[rev-vdW-DF2] Al₄N₂PSb in R3m, #160: density of states within about 0.2 eV of the Fermi level = 0.186 states/eV per atom